Simulation summary

According to rev-vdW-DF2, CH3OH* → CH3* + OH* on C2H5-precovered Ru(10-15) (5.9 C2H5/nm²) (1.35 nm² cell) (remark: this method missed its lab check on clean surfaces' barriers; the layer has a lower arrangement that the search missed; the search may have missed a lower arrangement of the layer; the clean surface was searched harder than the layer) has an energy of the transition state less that on the clean surface, both relative to the gas of 0.85 eV.